First-principles data

| Compound | Space group | System | Method | Remark | Result |
|---|---|---|---|---|---|
| Cl/Si(100)-(2×1) with Cl-Si-Si-Cl dimers | - | etch step (*Si)2(*SiCl)Si• + COF2(g) → (*Si)2(*SiCl)SiF + COF(g) (the dangling bond taking F from COF2), simulation cell of 1.18 nm² | HSE06-D3(BJ)//r2SCAN+rVV10 | not checked against measurements | reaction energy (from the separated reactants to the separated products) -0.28 eV; reaction energy (from the separated reactants to the adsorbed products, before desorption) -0.43 eV; desorption energy of the gaseous product 0.15 eV |
| the second intermediate in the aqueous cleavage of the Si-Ge bond of Si(GeH3)(OH)2-GeH3 (a cluster model of SiGe) by HF | - | 3 further explicit waters, etchant at 1 mol/L, associative path; at this point: with the bond broken and a new group on the center | B3LYP-D4/C-PCM | - | Si-Ge distance (bond to the leaving group) 4.421 Å; Si-F distance (new bond) 1.625 Å; angle between the new bond and the bond to the leaving group 138 degrees |
| adsorbed SiClF3 on Si-terminated C54-TiSi2(111) | - | - | rev-vdW-DF2 | this method missed its lab check on binding energies | harmonic free energy of adsorption at 10 Pa (200 °C) 0.91 eV; harmonic free energy of adsorption at 10 Pa (300 °C) 1.13 eV; harmonic free energy of adsorption at 10 Pa (400 °C) 1.36 eV |
| beryllium-doped Zn0.67Mg0.33O, rocksalt phase, doping level 8.33% of cation sites | - | zero stress, one Zn28Mg16Be4O48 special quasirandom structure (SQS) | r2SCAN+rVV10 | - | volume per cation site 18.80 Å³ |
| [Zn(C3H4N2)2(H2O)4]2+ cation in aqueous media | - | octahedral, singlet, ligand bound by 2 ring N, protonated at ring N ×2; ligand, in any protonation state: imidazole | B3LYP-D4/C-PCM with no outer waters | - | O-H bond length of the most positive H 0.971 Å; zero-point energy 639.6 kJ/mol; coordination number of Zn 6 |
| the reaction AlH3(N(CH3)3)* → AlH2(N(CH3)3)* + H* on Al/Ni-terminated NiAl(110) precovered with 22.4 Ni per nm² | - | 0.94 nm² cell | harmonic transition-state theory on optB88-vdW//rev-vdW-DF2 | the same calculation in rev-vdW-DF2 missed its lab check on clean surfaces' barriers; may be too fast, as any rise to the separated fragments isn't counted | log10 of the reaction probability per collision from the gas (300 °C) 0.0 |
| bare, unpassivated (110) RuAl | - | C atom (in CF; bonded to F, and to Ru of the surface) of reacted CF3 (split into CF (on Ru) and 2 × F (on Al and Ru)), coverage = 1.00/nm2 | PBEsol ΔSCF on r2SCAN+rVV10 geometries | its lab check passed, but had no case like this; other products may be lower | core-level C 1s binding energy (from the Fermi level, calibrated to one measured line) 286.06 eV |
| gas-phase reaction Ba(iPr-fmd)2 → Ba(iPr-fmd) + iPr-fmd | - | iPr-fmd: N,N'-diisopropylformamidinato | a collision-limit estimate on r2SCAN-D4//PBE0-D3(BJ) | not checked against measurements | log10 of an upper bound on the high-pressure rate constant in s⁻¹ (200 °C) -21.4; log10 of an upper bound on the high-pressure rate constant in s⁻¹ (300 °C) -13.9; log10 of an upper bound on the high-pressure rate constant in s⁻¹ (400 °C) -8.7 |
| wurtzite GaN with Sc on 16.7% of the cation sites, with the dopants filling adjacent basal planes in turn | - | stress-free, Ga40Sc8N48 cell, single domain | PBEsol | not checked against measurements | piezoelectric constant e33 0.82 C/m²; piezoelectric constant e31 -0.38 C/m²; piezoelectric constant e15 -0.33 C/m²; piezoelectric constant e31,f of a clamped film -0.65 C/m² |
| Cu(110) surface carrying 11.2 adsorbed chlorine atoms per nm², with no termination before adsorption | - | reaction Cl(g) → Cl(surface), surface area of 0.72 nm² per cell | RPBE//r2SCAN+rVV10 | r2SCAN+rVV10 missed its lab check; a rebuilt layer, which a real surface needn't reach | mean reaction energy (from zero up to this coverage) -2.47 eV |
| amorphous 1:3:2 indium-gallium-zinc oxide | - | O atom (neighbours Ga at 1.92 Å (which has 4 O), Ga at 1.92 Å (3 O), Zn at 2.00 Å (4 O), Zn at 2.03 Å (5 O); 2.89 Å from the defect) at an O vacancy (charge +1; the missing O was bonded to 1 In, 1 Ga and 1 Zn; nearest metals Zn at 1.7 Å, Ga at 1.9 Å, In at 2.6 Å, Ga at 3.0 Å and Ga at 3.0 Å) | HSE06 on r2SCAN geometries | not checked against measurements; a learned potential made the glass; this form is never the stable one in HSE06 | isotropic ¹⁷O hyperfine coupling -51.0 MHz; principal ¹⁷O hyperfine value (smallest in size) -40.7 MHz; principal ¹⁷O hyperfine value (middle in size) -41.0 MHz; principal ¹⁷O hyperfine value (largest in size) -71.3 MHz |
| amorphous phase of SiO2 | - | one CO molecule, energetically preferred site in one glass model, centered 3.2 Å from the nearest atom of the unperturbed network, closest approach C–O at 3.10 Å | rev-vdW-DF2 on r2SCAN+rVV10 geometries | not checked against measurements; a learned potential made the glass | solution energy (from the free gas, negative if bound) -0.32 eV |
| NH2 adsorbed on Ru(0001) precovered with 1.9 (EtCp) per nm² | - | 1.59 nm² cell | rev-vdW-DF2 | - | shortest bond from adsorbate N to surface Ru 2.10 Å; N-H bond length within the adsorbate 1.02 Å |
| Si-Si bond cleavage in Si(SiH3)(OH)2-SiH3 (a cluster model of silicon) by NH2O⁻ in aqueous solution | - | associative attack at 1 molar etchant, with 3 more water molecules included explicitly | ωB97M-V/SMD//B3LYP-D4 | this method missed its lab check | electronic energy of the product complex relative to the separated reactants -183.8 kJ/mol |
| amorphous Ga-Zn oxide (Ga:Zn = 1:5) | - | Ga atom (bonded to 4 O at 1.78 to 1.88 Å), defect-free, quenched sample 1 | HSE06 on r2SCAN geometries | such values missed their lab check; a learned potential made the glass | quadrupole coupling C_Q of ⁷¹Ga -21.3 MHz |
| isolated neutral Ca–As atom pair | - | ΔE = E_pair − ΣE_atom, lowest electronic state identified | scalar-relativistic Hartree-Fock | not checked against measurements | interaction energy (0.2 Å apart) 12020.6 eV; interaction energy (0.25 Å apart) 7327.4 eV; interaction energy (0.3 Å apart) 4755.5 eV; interaction energy (0.35 Å apart) 3267.0 eV; interaction energy (0.4 Å apart) 2350.3 eV; interaction energy (0.45 Å apart) 1699.6 eV |
| wurtzite Ga0.75Sc0.25N alloyed with Al at 8.33% of the cation sites | - | σ = 0, monodomain, single SQS configuration, Ga32Sc12Al4N48 | HSE06 | not checked against measurements | elastic constant C11 310 GPa; elastic constant C12 140 GPa; elastic constant C13 119 GPa; elastic constant C33 270 GPa; elastic constant C44 87 GPa |
| gaseous Os(OH)3 | - | name: trihydroxoosmium | binary-encounter-Bethe (BEB) theory on Hartree-Fock orbitals with an ωB97M-V threshold | not checked against measurements; Hartree-Fock's electronic state may differ from DFT's | electron-impact ionization rate coefficient (Maxwellian electrons, kT = 2 eV) 2.9e-16 m³/s; electron-impact ionization rate coefficient (Maxwellian electrons, kT = 3 eV) 2.1e-15 m³/s; electron-impact ionization rate coefficient (Maxwellian electrons, kT = 5 eV) 1.3e-14 m³/s; electron-impact ionization rate coefficient (Maxwellian electrons, kT = 10 eV) 6.7e-14 m³/s |
| AlIr | Pm-3m | unsupported Ø 0.49 nm nanowire with [110] axial orientation, made, 6-atom Al3Ir3 repeat unit | PBEsol on rescaled r2SCAN geometries | this method missed its lab check on elements' work functions; counted from a Fermi level inside its gap | work function 4.63 eV |
| Mo2C | Pbcn | point defect Ru_{i} | r2SCAN | not checked against measurements; a lower, disordered structure isn't counted | solution energy (against bulk Ru) 5.31 eV |
| amorphous indium zinc oxide with an atomic In:Zn ratio of 1:3 | - | In atom (neighbours O at 2.12, 2.16, 2.21 and 2.24 Å; nearest metal Zn at 3.02 Å; 1.76 Å from the defect) with the most spin in its sphere at an O vacancy (charge +1; the missing O was bonded to 2 In and 2 Zn; nearest metals In at 1.8 Å, Zn at 2.3 Å, In at 2.6 Å, Zn at 3.2 Å and Zn at 3.3 Å) | LAK on r2SCAN geometries | not checked against measurements; a learned potential made the glass; it may ionize in a larger cell; the isotropic part lacks core polarization; this form is never the stable one in HSE06 | isotropic ¹¹⁵In hyperfine coupling 4260 MHz; principal ¹¹⁵In hyperfine value (smallest in size) 4163 MHz; principal ¹¹⁵In hyperfine value (middle in size) 4170 MHz; principal ¹¹⁵In hyperfine value (largest in size) 4447 MHz |
| F-for-O substitution in amorphous Ga-Zn oxide with 1 Ga to every 2 Zn | - | on O site, pre-defect bond distances 1.87 Å to Ga and 1.99/2.20/2.21 Å to Zn | DD-PBE0 | a learned potential made the glass; not checked against measurements; one site in one model | transition level below conduction band (+1/-1) 0.44 eV |
| amorphous gallium zinc oxide with an atomic Ga:Zn ratio of 2:1 | - | Ga atom (with a share of the trapped electrons; neighbours O at 1.88, 1.89 and 1.92 Å; nearest metal Ga at 2.41 Å; 4.38 Å from the defect) at interstitial H (charge -1; as a hydroxyl; nearest metals Ga at 2.5 Å, Ga at 2.5 Å, Zn at 2.9 Å, Ga at 3.0 Å and Ga at 3.2 Å) | r2SCAN | not checked against measurements; a learned potential made the glass; metals trap two of the electrons, and in HSE06 such forms are almost never as stable as charge +1; includes a lasting rearrangement of the glass; without the cell's charged background, about 0.2 eV higher per unit of positive charge; with the core hole its sign may differ | initial-state Ga 1s binding-energy shift (relative to its element's mean in the defect-free film) -0.30 eV; initial-state Ga 1s binding-energy shift (relative to the same atom without the defect) -0.60 eV |
| organosilicate glass (SiCOH) with one methyl group to each Si (modelled as Si22C22O33H66) | - | reaction Si-CH3 + NH3 → Si-NH2 + CH4 of one molecule with one Si-CH3 bond, at one 1.84 Å bond picked as typical, with the attacked Si bonded to 3 O and 1 C, and the leaving C to 3 H and 1 Si at angles of 109°, 111° and 113° to the bond | r2SCAN+rVV10 | this method missed its lab check on reaction energies; the glass is a bond-switching model | free energy of reaction (each gas at 1 bar, with the by-product removed to the gas, 25 °C) -0.68 eV; free energy of reaction (each gas at 1 bar, with the by-product removed to the gas, 400 °C) -0.64 eV; free energy of reaction (each gas at 1 bar, with the by-product removed to the gas, 900 °C) -0.59 eV |
| gaseous [(CuCl)2]⁻ | - | doublet, rearranged, anion of: copper monochloride dimer | ωB97X-D3(BJ) | - | Cu-Cu distance 2.661 Å; shortest Cu-Cl distance 2.138 Å |
| dissociation step *SiF3CH3 → *CH3 + *SiF3 on the (111) facet of NiSi terminated by both Ni and Si | - | - | RPBE//rev-vdW-DF2 | - | energy of the transition state relative to the gas-phase reactant 2.01 eV |
| the reaction RhH(PF3)2* → RhH(PF3)* + PF3* on Si-terminated MnP-type RhSi(011) (axes b < a < c) | - | - | harmonic transition-state theory on rev-vdW-DF2 | this method missed its lab check on barriers | log10 of the forward rate constant in s⁻¹ (200 °C) -0.8; log10 of the forward rate constant in s⁻¹ (300 °C) 1.6; log10 of the forward rate constant in s⁻¹ (400 °C) 3.3; log10 of the backward rate constant in s⁻¹ (300 °C, per site at unit coverages) 3.7 |
| amorphous RuO2 film on Ru(0001) bearing 3.8 OH/nm² (model of the native oxide on Ru) | - | reaction O-H* + HfCl4 → O-HfCl3* + HCl, A = 1.57 nm² per cell | optB88-vdW//r2SCAN+rVV10 | r2SCAN+rVV10 missed its lab check on barriers; a structure isn't fully relaxed; includes a change of the surface's moments; its electronic state is in doubt; one patch of a glass that a learned potential made | activation barrier (from the adsorbed state) 1.01 eV |
| aqueous cleavage of the Si-O bond of SiF3-OSi(OH)3 (a cluster model of SiO2) by water (helped by NH4⁺) | - | 3 additional explicit water molecules, 1 M etchant, associative pathway, not the lowest path found | r2SCAN-D4/SMD//B3LYP-D4 | this method missed its lab check | Gibbs energy barrier at 25 °C (largest rise from the reactants or any minimum reached first) 36.3 kJ/mol |
| M-phase (P21/c) HfO2 (-111) film with 6 layers of metal ions and vacuum on both sides | - | bare, doped with 1 Ta for Hf and 1 N for O per 44 Å² cell, dopants in the second cation layer | PBEsol on r2SCAN+rVV10 geometries | not checked against measurements | solution energy (taking up monoclinic TaON and giving off monoclinic HfO2) 0.292 eV per Ta; change on doping in the vacuum-level step (face near the dopants minus far face) 0.13 eV |
| β-Si3N4(0001) with Cl and NH coverages of 6.0 and 6.0 nm⁻² | - | Mo(CO)6 adsorbed, at a gas pressure of 10 Pa, in a 1.50 nm² simulation cell | transition-state theory on HSE06-D3(BJ)//r2SCAN+rVV10 | not checked against measurements | log10 of the equilibrium fractional coverage by the intact molecule, ignoring reactions (250 °C) -9.1 |
| bare Mo(110) slab | - | reaction C4H9S* + H2O → BuSH + OH* at a full inhibitor layer of butanethiol (bound by BuSH → C4H9S* + ½ H2; 5.9 per nm²), A = 1.54 nm² per cell | RPBE//r2SCAN+rVV10 | r2SCAN+rVV10 missed its lab check on layers' densities and losses; a higher saddle may lie on the way | transition-state energy (relative to the separated reactants) 1.44 eV; largest barrier from a minimum on the path itself 0.49 eV |